r2SCAN predicts that an undercoordinated C site (three Si neighbors, one dangling bond) to which H has been added near the boundary between SiO₂ and the polar planes of 4H-SiC (model 3) (at a depth of 0.9 Å in 4H-SiC, measured from interface 2 between its C face (0001̄) and SiO₂) (remark: one site in one model; this method missed its lab check) has a C-H bond length, charge state 0 of 1.089 angstrom, a harmonic C-H stretching-mode wavenumber (q = 0) of 3123 cm⁻¹, a fundamental C-H stretch frequency (anharmonic), charge state 0 of 3013 cm⁻¹, a harmonic ν(C-D) at q = 0 of 2293 cm⁻¹ and a C-D local vibrational mode (LVM) frequency with anharmonic correction, charge state 0 of 2233 cm⁻¹.